Simulation summary

rVV10 run on AsF₄ (P1, triclinic), at 3 GPa finished: lowest zone-centre optic mode frequency (negative when imaginary) = 68.00 cm^-1
DFT (r2SCAN) run on In₄HfO₈ (C2/m, monoclinic) (remark: doubtful) finished: hole eff. mass (directional harmonic avg.) = 4.684 mₑ
MS-PBEl run on HfV2Si6 (C222) finished: density of states within about 0.2 eV of the Fermi energy = 0.290 states/eV per atom
hybrid DFT (HSE06) run on InAl3N3P (Amm2) finished: lowest zone-centre optic mode frequency (negative when imaginary) = 64.63 cm^-1
DFT (r2SCAN) run on BaRh₂GaAs (I4mm, tetragonal) finished: unit-cell parameter a = 4.201 Å, lattice constant c = 12.10 Å, crystallographic density D_x = 7.586 g/cc, average nearest-neighbor distance ⟨d_NN⟩ = 2.629 Å, d_min(Rh–first shell) = 2.422 Å, largest Rh–ligand distance in the first coordination shell = 2.455 Å
DFT (PBEsol) run on La₄Ag₃Zn (P4/mmm, tetragonal), at 4 GPa finished: lowest zone-centre optic mode frequency (negative when imaginary) = 41.89 cm^-1
PBEsol+DMFT run on Fe₃Ag₃O₄ (R3̄m, rhombohedral) (remark: not the ground state) finished: largest lasting magnetic moment of any d shell in the paramagnetic regime = 3.621 μ_B, largest instantaneous d-shell moment m_inst = 3.678 μ_B
DFT (r2SCAN) run on Al₄AsSb₃ (Amm2, orthorhombic), at 1 GPa finished: computed minimum direct energy gap = 0.871 eV
HSE06+D3(BJ) run on In₂Sb₂S₃Se₃ (R3m, rhombohedral) finished: conduction-band effective mass = 0.24 mₑ
GAM run on ScCuO₂ (P4̄2₁m, tetragonal) (remark: doubtful) finished: direction-averaged optical dielectric constant = 6.729, direction-averaged n(0) = 2.594
WC run on MgCdSSe (P3m1), at 6 GPa finished: conduction-band effective mass = 0.17 mₑ
DFT (LDA) run on In₄AlSb₅ (R3m, rhombohedral) (remark: doubtful: it includes the strain energy of another functional's geometry) finished: formation energy per atom = -0.08 eV/atom